Calculated properties

We ran G0W0@ωB97X-D3(BJ)//ωB97X-D3(BJ) on gaseous AlCl2(Me-amd) (name: dichloro(N,N'-dimethylacetamidinato)aluminium) (remark: not checked against measurements) and found that its ionization energy of occupied level 20, counted from the highest, degenerate levels grouped is 23.9 eV, its ionization energy of occupied level 21, counted from the highest, degenerate levels grouped is 24.1 eV, its ionization energy of occupied level 22, counted from the highest, degenerate levels grouped is 24.6 eV, its ionization energy of occupied level 23, counted from the highest, degenerate levels grouped is 27.5 eV and its ionization energy of occupied level 24, counted from the highest, degenerate levels grouped is 30.3 eV. We ran G0W0@ωB97X-D3(BJ)//ωB97X-D3(BJ) on gaseous TePh2 (name: diphenyltellurium) (remark: not checked against measurements) and found that its ionization energy of occupied level 20, counted from the highest, degenerate levels grouped is 23.5 eV, its ionization energy of occupied level 21, counted from the highest, degenerate levels grouped is 23.7 eV and its ionization energy of occupied level 22, counted from the highest, degenerate levels grouped is 26.3 eV. When gaseous InBr3(OMe2) (name: tribromo(dimethyl ether)indium) is calculated with G0W0@ωB97X-D3(BJ)//ωB97X-D3(BJ) (remark: not checked against measurements), the ionization energy of occupied level 20, counted from the highest, degenerate levels grouped is 33.7 eV. We ran G0W0@ωB97X-D3(BJ)//ωB97X-D3(BJ) on gaseous SiPh(OMe)3 (name: trimethoxy(phenyl)silane) (remark: not checked against measurements) and found that its ionization energy of occupied level 20, counted from the highest, degenerate levels grouped is 22.5 eV, its ionization energy of occupied level 21, counted from the highest, degenerate levels grouped is 23.4 eV, its ionization energy of occupied level 22, counted from the highest, degenerate levels grouped is 26.3 eV, its ionization energy of occupied level 23, counted from the highest, degenerate levels grouped is 30.8 eV and its ionization energy of occupied level 24, counted from the highest, degenerate levels grouped is 31.6 eV.